When interstitial Fe in alpha-quartz SiO2 (P3221) (net spin 3 μB at charge +1 and 4 μB at charge 0, in a metastable form at charge +1) is calculated with r2SCAN meta-GGA (remark: the spin is unsure), the mass-weighted displacement ΔQ between charge states +1 and 0 is 13.08 amu^½ Å and the maximum displacement of any atom between the q = +1 and q = 0 geometries is 1.23 Å.
We ran HISS on P on Al's site in alpha-Al2O3 (R-3c) (net spin 1 μB at charge -3 and 0 μB at charge -4) (remark: one charge is never the lowest (negative U); an unsure charge correction) and found that its mass-weighted displacement ΔQ between charge states -3 and -4 is 3.21 amu^½ Å and its maximum displacement of any atom between the q = -3 and q = -4 geometries is 0.31 Å.